Calculated properties

Task: estimate the result of a mean-field microkinetic model on r2SCAN+rVV10//rev-vdW-DF2 (worse than guessing on published processes) for thermal atomic layer deposition of HfN from HfBr4 followed by N2H4 on the mixed Hf/N-terminated HfN(100) surface (doses: 10 Pa for 2 s then 100 Pa for 10 s, with 5 s purges) (remark: this model missed its lab check; the model lacks some of a nitride's states, so a lack of growth may be false; saturation is unsure, as dense layers rebuild the surface; no growth of HfN; that may be false, as this functional puts deposition too far uphill).
Answer: net Hf gain per ALD cycle at a substrate temperature of 100 °C 0.00 atoms/nm², net N gain per ALD cycle at a substrate temperature of 100 °C 0.00 atoms/nm², net Hf gain per ALD cycle at a substrate temperature of 200 °C 0.00 atoms/nm², net N gain per ALD cycle at a substrate temperature of 200 °C 0.00 atoms/nm², net Hf gain per ALD cycle at a substrate temperature of 300 °C 0.00 atoms/nm² and net N gain per ALD cycle at a substrate temperature of 300 °C 0.00 atoms/nm²